With r2SCAN+rVV10, we obtain for a surface Hf atom (bonded to 5 O; 0.9 Å below the surface's top heavy atom; one of 4 alike) of bare monoclinic HfO2(001) (remark: the surface is metastable, as it has a lower form) a smallest bond length d(Hf–O) of 1.95 angstrom and a Hf-O bond length (max) of 2.26 angstrom. Calculations on the aqueous equilibrium [GeF(OH)4]⁻ + HF ⇌ [GeF2(OH)3]⁻ + H2O with r2SCAN-D4/SMD//B3LYP-D4 with 12 explicit outer waters (remark: not checked against measurements, and ωB97M-V/SMD's mean absolute error on binding constants is 1.8 log units) yield a decadic logarithm of K_eq at 25 °C of 3.6. With binary-encounter-Bethe (BEB) theory on Hartree-Fock orbitals with an ωB97M-V threshold, we obtain for gaseous SiMe2F2 (name: difluorodimethylsilane) (remark: not checked against measurements) a total ionisation cross section σ_ion for 100 eV electrons of 9.59 Å², a total ionisation cross section σ_ion for 200 eV electrons of 8.07 Å², a total ionisation cross section σ_ion for 500 eV electrons of 4.97 Å² and a total ionisation cross section σ_ion for 1000 eV electrons of 3.08 Å². Calculations on an In atom (bonded to 5 O; to 6 O without the defect; 2.42 Å from the defect) at an O vacancy (charge 0; the missing O was bonded to 1 In, 2 Ga and 1 Zn; nearest metals Zn at 1.5 Å, Ga at 1.7 Å, Ga at 2.3 Å, In at 2.4 Å and Ga at 3.7 Å) in underdense amorphous InGaZnO4 of density 5.53 g/cm³ with r²SCAN (remark: such values missed their lab check, which had only other elements; a learned potential made the glass) yield a ¹¹⁵In nuclear quadrupole coupling constant (C_Q) of -240 MHz and an EFG tensor asymmetry of 0.69. With r2SCAN+rVV10, we obtain for hydroxylated anatase TiO2(001) (4.7 terminal OH per nm²) with adsorbed HfBr4 (non-dissociative adsorption, θ = 0.78 nm⁻²) (remark: distant slab atoms move, so it may depend on the cell's size; the real surface's reconstruction is left out) an E_def(surface) of 5.06 eV, a molecular deformation energy on adsorption of 5.72 eV, an adsorbate-surface interaction energy relative to the deformed fragments of -12.56 eV, an E_ads,nl (nonlocal dispersion part of the adsorption energy) of -0.95 eV, a ΔZPE_ads of 0.03 eV and a maximum harmonic frequency of the adsorbate of 167 cm^-1. With RPBE//rev-vdW-DF2, we obtain for the reaction Al(CH3CH(CH3)O)(C2H5)* → Al(CH3CH(CH3)O)* + C2H5* on Al-terminated Al3Ti(110) an E_TS − E_IS, with the adsorbed reactant as initial state of 0.75 eV. With r2SCAN+rVV10, we obtain for a free-standing (011) slab of polar orthorhombic (Pca21) ZrO2 with 3 cation layers (c as the polar axis, unpassivated, surface polarity assigned as cleaved) (remark: not checked against measurements; the film left that phase as it relaxed, and what it became depends on the search) a surface excess stress per side of the slab, parallel to the 5.27 Å cell axis (negative if compressive) of 0.56 N/m, a surface excess stress per side of the slab, at right angles to the 5.27 Å cell axis (negative if compressive) of 3.78 N/m and an unsigned excess shear stress τ per film face along the cell's 5.27 Å side of 0.41 N/m. With r2SCAN+rVV10, we obtain for ZrO2 (polar orthorhombic, No. 29) doped with Y and Ta on 6.25% and 6.25% of the cation sites respectively (on a (001) polar-phase template at 0% epitaxial strain, in its own energetically favored orientation, one Zr28Y2Ta2O64 quasirandom configuration) (remark: not checked against measurements) an energy relative to the polar o-phase (Pca2_1) film of 0.0 meV per formula unit. With optB88-vdW on rev-vdW-DF2 geometries, we obtain for an ordered monolayer of the alkyne C10H18 (R-C≡CH → RCC* + ½ H2, R = octyl) on clean (100) facet of TiN (2-molecule cell, 4.48 molecules/nm²) (remark: not checked against measurements) a reaction energy per molecule relative to the uncoated surface and gas-phase molecules (negative = favorable) of -1.29 eV. Calculations on the reaction Rh(hfac)(CO)* → Rh(hfac)* + CO* on Rh(211) (hfac: hexafluoroacetylacetonate) with RPBE//rev-vdW-DF2 (remark: this method puts whole depositions too far uphill) yield a ΔE_r (each adsorbed species calculated separately) of -0.15 eV. With LAK, we obtain for N on O's site in a stack of monoclinic HfO2(001) between TaC(001) electrodes (2.1 Å from the outermost atomic plane of the electrode at interface 1, coordinated by 2 Hf and 1 Ta, 7.5×10¹³ cm⁻²) (remark: one site in one model; not checked against measurements) a formation energy with the electron reservoir at the electrode Fermi level and N2 and O2 molecules as the atomic reservoirs of 2.96 eV. With HSE06 ΔSCF on r2SCAN geometries, we obtain for an O atom (neighbours Ga at 1.84 Å (which has 3 O), Ga at 1.85 Å (4 O), In at 2.32 Å (5 O); 2.38 Å from the defect) at an O vacancy holding one H (charge -1; as H on metal; the missing O was bonded to 1 In, 1 Ga and 2 Zn; nearest metals In at 1.8 Å, Zn at 2.0 Å, Zn at 2.3 Å, Ga at 2.7 Å and Ga at 3.5 Å) in amorphous In-Ga-Zn oxide (In:Ga:Zn = 2:1:1) (remark: not checked against measurements; a learned potential made the glass; it may ionize in a larger cell; metals trap two of the electrons, and in HSE06 such forms are almost never as stable as charge +1; without the cell's charged background, about 0.2 eV higher per unit of positive charge) an O 1s BE shift vs. mean O BE of the defect-free film of -0.16 eV. Calculations on gaseous PtCl2 (name: platinum dichloride) with B2GP-PLYP-D3(BJ)//ωB97X-D3(BJ) (remark: not checked against measurements) yield a vertical IE of 10.43 eV, an adiabatic ionization energy (AIE) of 10.41 eV, an EA (vertical) of 3.46 eV, an adiabatic electron affinity of 3.58 eV and an anion VDE of 3.77 eV. With PBE0-D3(BJ), we obtain for the gas-phase reaction Zn(NHtBu)2 → Zn(NH2)(NHtBu) + Me2C=CH2 (remark: not checked against measurements) a one-step enthalpic barrier at 298 K of 259.1 kJ/mol and a ΔS‡ (298 K, 1 bar), one step of 4 J/(mol K). With optB88-vdW//rev-vdW-DF2, we obtain for the decomposition of surface-bound PF2O to surface-bound PF2 and oxygen adatom on Co(0001) (remark: the same calculation in rev-vdW-DF2 missed its lab check) an E_TS − E_IS, with the adsorbed reactant as initial state of 1.12 eV. With detailed balance with unit sticking on r2SCAN+rVV10//rev-vdW-DF2, we obtain for SiCl2I2* on the Ni-terminated δ-Ni2Si(100) surface (axes b < a < c) (remark: the same calculation in rev-vdW-DF2 missed its lab check on binding energies; some starts fell apart, so it may be short-lived) a log10 of the desorption rate constant in s⁻¹ at 200 °C of -1.8, a log10 of the desorption rate constant in s⁻¹ at 300 °C of 1.5 and a log10 of the desorption rate constant in s⁻¹ at 400 °C of 3.8. Calculations on Si–Si bond rupture in aqueous medium with F⁻ as the etching species (silicon represented by the cluster Si(SiH3)2F–SiH3) (associative pathway, 3 additional explicit waters, etchant concentration 1 mol/L) with r2SCAN-D4/SMD//B3LYP-D4 (remark: this method missed its lab check) yield a Gibbs free energy of association of the separated reactants into the reactant complex at 25 °C of 30.1 kJ/mol, a free energy of intermediate 1 (adduct) at 25 °C with respect to the separated reactants of 9.6 kJ/mol, a ΔG of the second intermediate vs. separated reactants (bond broken, new group bound to the center, 25 °C) of 69.3 kJ/mol, a Gibbs free energy of TS3 (Si–O bond formation with H transfer) relative to the separated reactants at 25 °C of 71.7 kJ/mol and a Gibbs free energy of the product complex relative to the separated reactants at 25 °C of -76.0 kJ/mol. Calculations on B on Si's site at the triple Shockley stacking fault (5,3) on (0001) in SiC (P63mc) (4H polytype, Zhdanov numbers counted towards the Si face, charge -1) with PBEsol on rescaled r2SCAN geometries (VASP) (remark: not checked against measurements; uncertain by about 0.01 eV from the potential step across the fault) yield a segregation energy (on the site nearest the fault plane, negative if bound, from the bulk's hexagonal site, from the side of the polar fault on which the guest's energy is lower) of 0.115 eV and a segregation energy (on the lowest site near the fault, negative if bound, from the bulk's hexagonal site, from the side of the polar fault on which the guest's energy is lower) of 0.068 eV. Calculations on the decomposition of surface-bound CH3CCHC to surface-bound CH2CCHC and hydrogen adatom on Ru(10-11) with harmonic transition-state theory on rev-vdW-DF2 (remark: this method missed its lab check on barriers) yield a base-10 logarithm of the forward reaction rate constant in s⁻¹ at 200 °C of 9.4, a base-10 logarithm of the forward reaction rate constant in s⁻¹ at 300 °C of 9.9, a base-10 logarithm of the forward reaction rate constant in s⁻¹ at 400 °C of 10.4 and a log10 of the reverse reaction rate per site in s⁻¹ at unit coverages and 300 °C of 7.0. With r2SCAN with semicore states, we obtain for the 96 O atoms in amorphous In-Ga-Zn oxide (In:Ga:Zn = 4:2:3) (defect-free, quenched sample 4) (remark: such values missed their lab check; a learned potential made the glass) a mean absolute ¹⁷O quadrupolar coupling constant C_Q over all sites of 3.32 MHz, an average magnitude of C_Q(¹⁷O) for the 35 O atoms bonded to 3 metals of 4.67 MHz and an average magnitude of C_Q(¹⁷O) for the 59 O atoms bonded to 4 metals of 2.46 MHz. With one-shot HSE06 on r2SCAN+rVV10 orbitals and geometries, we obtain for a free-standing (001) slab of polar orthorhombic (Pca21) Hf0.5Zr0.5O2 with 6 cation layers (c-axis polarization, alternating hafnium and zirconium planes, uptake of 4 H2O per face, negative face gaining 1 H⁺ from the positive face, both per 26 Å² cell) (remark: not checked against measurements; some molecules are loosely bound and turn easily; sensitive to the arrangement of H; the k-mesh can miss a band edge) an IE (positive polar face) of 7.34 eV, an ionization potential of the negatively polarized surface of 7.49 eV, an E_ea (positively polarised face) of 1.50 eV, an electron affinity (negative polarization face) of 1.66 eV and a calculated bandgap (counting any surface states) of 5.83 eV. Calculations on an Au_i center in alpha-alumina (No. 167) (net spin moment: 0 μB for charge +1, 1 μB for charge 0, metastable defect configuration for charge +1) with HSE06 (remark: one charge is never the lowest (negative U); such energies were too low in their lab check) yield an E_em for electron capture at q = +1 (vertical, if radiative) of 1.11 eV, a vertical photoionisation energy for electron release from charge state 0 of 3.87 eV, a vertical emission energy for recombination of a valence band hole with the defect in charge state 0 of 4.24 eV and an optical ionization energy (vertical) for hole detrapping from charge +1 of 7.00 eV. With r2SCAN+rVV10, we obtain for the etch reaction InF3(s) + 3 C2H6(g) → In(C2H5)3(g) + 3 HF(g) of InF3 bulk phase (R-3c) a net reaction energy per atom removed of 6.62 eV. With r2SCAN+rVV10, we obtain for the etch step (*Si)SiCl3 + Cl(g) → *Si• + SiCl4(g) (Cl• breaking the last Si-Si back bond; once the site has reacted with 2 HCl) on H-terminated Si(111) with one H per top-layer Si atom (1.15 nm² supercell) (remark: this method missed its lab check on barriers; a barrierless path may exist; semilocal DFT tends to lower or remove radicals' barriers; the path was followed in a higher electronic state) an overall energy barrier, desorption included (largest energy rise from any state to any later state) of 0.32 eV. With rev-vdW-DF2//r2SCAN+rVV10, we obtain for the etch step (*O)2SiF2 + HCl(g) → (*O)SiClF2 + *OH (HCl breaking the Si-O back bond; once the site has reacted with 1 HF) on α-cristobalite SiO2(101) with 4.9 single silanols per nm² (1.63 nm² cell) (remark: r2SCAN+rVV10 missed its lab check on barriers) an activation energy from the adsorbed state of 1.59 eV, a transition state energy with respect to the separated reactants of 1.11 eV and a reverse activation energy of 0.89 eV. With PBE0-D3(BJ), we obtain for the gas-phase reaction Ni(Me-amd)2 + H2O → Ni(OH)(Me-amd) + HMe-amd (Me-amd: N,N'-dimethylacetamidinato) (remark: not checked against measurements) a heat of reaction at 298 K (ΔH, negative if exothermic) of 62.4 kJ/mol and a ΔS(298 K, 1 bar) for the reaction of 63 J/(mol K). Calculations on the reaction ScI* + F* + SiI4(g) → ScI2* + SiFI3(g) at a top Sc atom (originally bonded to 6 F) on ScF3(100) surface at a six-coordinate site (1.62 nm² supercell) with r2SCAN+rVV10 (remark: not checked against measurements) yield a ΔE_uptake of the ligand of -0.47 eV. With ωB97M(2) with measured sublimation enthalpies and rev-vdW-DF2's formation energy of the solid, we obtain for the reaction 6 Al(C2H5)3(g) + 1/2 [ScCl3]2(g) → Al3Sc(s) + 3 Al(C2H5)2Cl(g) + 12 C2H4(g) + 6 H2(g) (remark: the same calculation in ωB97M-V missed its lab check) an enthalpy of reaction at 298 K of 9.62 eV. Calculations on gaseous AgBr (name: silver monobromide) with binary-encounter-Bethe (BEB) theory on Hartree-Fock orbitals with an ωB97M-V threshold (remark: not checked against measurements; its ionization threshold is unsure; Hartree-Fock's electronic state may differ from DFT's) yield a total ionisation cross section σ_ion for 70 eV electrons of 9.81 Å², a total ionisation cross section σ_ion for 100 eV electrons of 9.36 Å², a total ionisation cross section σ_ion for 200 eV electrons of 7.38 Å², a total ionisation cross section σ_ion for 500 eV electrons of 4.39 Å² and a total ionisation cross section σ_ion for 1000 eV electrons of 2.69 Å². Calculations on Ca-Hf co-doped h-BN-like GaN (12.5% Ca, 12.5% Hf of cation sites), constrained to be planar (σ = 0, single SQS configuration, Ga36Ca6Hf6N48) with r2SCAN+rVV10 yield a mean atomic charge of Ga from Bader analysis of 1.66 e, a mean atomic charge of Hf from Bader analysis of 2.37 e, a mean atomic charge of Ca from Bader analysis of 1.43 e and a mean atomic charge of N from Bader analysis of -1.72 e. With r2SCAN-D4//ωB97X-D3(BJ), we obtain for the gas-phase dissociative electron attachment e⁻ + WCl5(SMe) → WCl5⁻ + SMe (remark: not checked against measurements) a reaction threshold energy from thermochemistry at 0 K of -1.50 eV. With RPBE + transition-state theory with r2SCAN vibrations, we obtain for Nb_Al–V_Al defect complex in tetragonal niobium trialuminide (No. 139) (Al3Ti-type structure) (remark: the same calculation in r2SCAN missed its lab check on diffusion in compounds; uses lower magnetic states in which it wasn't relaxed) a base-10 logarithm of the c-axis defect diffusivity in cm²/s at 300 °C of -15.4.